DFT results

PBE+D4 gives the point defect C(N) in aluminium nitride (+0.75% biaxial strain in the (0001) plane, 1/18 doping) (remark: doubtful) a net spin moment of the cell of 1 μB.

PBEsol gives a neutral In-on-Ga antisite in In2GaP3 in P3m1 (24-atom cell) a mean outward shift of the defect site's first shell of neighbours of 0.122 Å and a largest shift of a host atom of 0.147 Å.

LDA predicts that In2GaAl2Sb5(100) surface in Imm2 (d_slab = 4.5 Å) has an electron affinity of 3.99 eV.

SCAN gives Sc2GaAlN4(110) surface in P4/mmm (d_slab = 8.7 Å) an electron affinity of 3.13 eV.

TPSS predicts that a sheet of WMoO4 (remark: doubtful: it includes the strain energy of another functional's geometry) has an energy of formation of -1.92 eV per atom.

PBE gives La2CdSnO6 in P21/c (remark: doubtful: it includes the strain energy of another functional's geometry) an energy of formation of -2.37 eV per atom.

MS2 predicts that stannite-type copper zinc tin sulphide (remark: doubtful) has a calculated widest gap near the Fermi level of 0.276 eV.

Measurements on bulk CdTe (cubic, F-43m) find a band gap of 1.44 eV (direct). PBEsol gives cadmium(II) telluride(110) surface (d_slab = 9.2 Å) a calculated smallest direct gap of 1.441 eV.